{"compound": "In2GaAlS6", "space_group": "C2/c", "method": "r2SCAN+rVV10", "volume per atom [Å3/atom]": 22.4}